Simulation summary

Calculations on the etch step (*O)3Si(CF3) + H2O(g) → (*O)2Si(CF3)(OH) + *OH (H2O breaking the Si-O back bond) on hydroxylated (101) face of α-cristobalite (SiO2) bearing 4.9 Q³ silanols per nm² (periodic slab with a lateral area of 1.63 nm²) with HSE06-D3(BJ)//r2SCAN+rVV10 (remark: not checked against measurements) yield an adsorption energy ΔE_ads of the unreacted species (more negative = more strongly bound) of -0.53 eV, an E(product) − E(separated reactants) of 0.04 eV and a ΔEr for the best of the sites examined (separated reactants to product) of -0.08 eV. With r2SCAN+rVV10, we obtain for the reaction Ge2H6(g) + H* → GeH3* + GeH4(g) (exchange with a surface group; the molecule's Ge atom gives one of its own H atoms to the leaving group, and takes the surface's) at a surface Si atom on Si(001)-(2×1):H (2.36 nm² slab cell) (remark: not checked against measurements) an E_ads of the unreacted molecule (negative = bound) of -0.35 eV, an energy of reaction between isolated reactants and isolated products of -0.15 eV, a reaction energy from separated reactants to adsorbed products, before desorption of -0.30 eV and a desorption energy of the gas-phase product of 0.15 eV.